{"compound": "(011)-oriented CsBa3PbBi surface", "space_group": "Pmc21", "method": "r2SCAN+rVV10", "remark": "may be polar", "E_surf [J m-2]": 0.50}
{"compound": "MnFeSnSe3", "space_group": "C2/m", "method": "r2SCAN+rVV10", "E_f [eV per atom]": -0.50}
{"compound": "SrMn7O8", "space_group": "P21", "method": "r2SCAN+U", "V/N [Å³/atom]": 13.9}
{"compound": "Li5Cd4Al2VS12", "space_group": "P2", "method": "derived from DFT (r2SCAN)", "energy gap Eg of the r²SCAN calculation used as input to G₀W₀ [eV]": 0.99}
{"compound": "ordered BaMg0.5Zn2.5MnGeAs", "space_group": "I4/mmm", "method": "r2SCAN", "maximum magnetic moment on an individual atom [Bohr magnetons]": 3.93, "magnetization [T]": 0.00, "spin polarization ratio at the Fermi energy (absolute value) [%]": 0.00, "energy of the lowest non-ferromagnetic order relative to the ferromagnetic state [meV per magnetic atom]": -413}
{"compound": "CaMn2P2", "space_group": "I4/mmm", "method": "r2SCAN+rVV10", "mass density [g/cm3]": 3.92, "energy relative to competing phases [meV per atom]": 62, "atomisation energy per atom [eV per atom]": 4.18}
{"compound": "Zn3Mo2N4", "space_group": "P-3m1", "method": "r2SCAN", "mass density [g/cm3]": 7.71, "energy relative to competing phases [meV per atom]": 72, "atomisation energy per atom [eV per atom]": 4.19}
{"compound": "BiSeO2", "space_group": "P-1", "method": "r2SCAN+rVV10", "E_f [eV per atom]": -1.04}